First-principles data

Within r2SCAN+U, Ag2MgMnO4 in P2/m, no. 10 is found to have an electron DOS mass m_de of 4.6 mₑ, an effective density of states in the conduction band at 300 K of 2.5e+20 per cm³, a separation between the lowest conduction band and the next one of the same spin of 0.75 eV, a m_h* of 1.1 mₑ, a m_h* (DOS) of 1.6 mₑ and a N_v at 300 K of 5e+19 per cm³.

Within r2SCAN, Sr3CaTc2N6 in P-3m1, no. 164 is found to have a shortest Tc–N distance of 1.76 angstrom, a shortest Ca–N distance of 2.38 angstrom and a shortest Sr–N distance of 2.61 angstrom.

PtRh2Te6 in P-31m was studied in r2SCAN+rVV10, where its K_0 equals 60 GPa.

Within HSE06, CuN4S4Cl2 in Pnma is found to have a calculated electronic band gap of 2.74 eV.